Simulation summary

N12-SX predicts that triclinic InGaTe2I2 (space group P1, triclinic) (remark: doubtful: it includes the strain energy of another functional's geometry) has a mixing enthalpy with respect to C2/m InTeI and C2/m GaTeI of 8.270 meV atom⁻¹.